Calculated properties

Compound & System & Theory & Remark & Electronic energy of the S = 2 state relative to the S = 3 state [eV] \\
\hline
gaseous Mo(NH3) & name: amminemolybdenum & PBE0-D3(BJ)//ωB97X-D3(BJ) & a ground state's spin is unsure & 0.52 \\
gaseous MnMe & name: methylmanganese & r2SCAN-D4//ωB97X-D3(BJ) & the quintet is spin-contaminated, so the true gap may differ much; a ground state's spin is unsure & 0.16 \\
gaseous Mo(Me-amd)⁻ & septet, anion of: (N,N'-dimethylacetamidinato)molybdenum & r2SCAN-D4//ωB97X-D3(BJ) & a ground state's spin is unsure & 0.33 \\
gaseous MnF & name: manganese monofluoride & ωB97M-V//ωB97X-D3(BJ) & the quintet is spin-contaminated, so the true gap may differ much & 0.23 \\
gaseous MnH & name: manganese monohydride & r2SCAN-D4//ωB97X-D3(BJ) & the quintet is spin-contaminated, so the true gap may differ much; a ground state's spin is unsure & 0.29 \\
gaseous Mn(allyl) & name: (allyl)manganese & ωB97M-V//ωB97X-D3(BJ) & the quintet is spin-contaminated, so the true gap may differ much & 0.16 \\
gaseous Cr(acac)⁻ & septet, anion of: (acetylacetonato)chromium & ωB97M-V//ωB97X-D3(BJ) & the quintet is spin-contaminated, so the true gap may differ much & 0.17 \\
gaseous MnCpF⁻ & septet, anion of: (cyclopentadienyl)fluoromanganese & ωB97M-V//ωB97X-D3(BJ) & a ground state's spin is unsure; the ion may have a lower form & -0.31 \\